Calculated properties

Calculations on ZrSeS2 in P21/m, No. 11 with r2SCAN+rVV10 yield a formation enthalpy of -1.39 eV atom⁻¹.

Calculations on SrRu2Rh2B4 in P-4 with r²SCAN yield a crystallographic density D_x of 7.84 g/cm^3, an energy above the lowest-energy combination of other phases of 39 meV atom⁻¹, an E_coh per atom of 6.02 eV atom⁻¹ and a D(E_F) of 0.20 per eV per atom.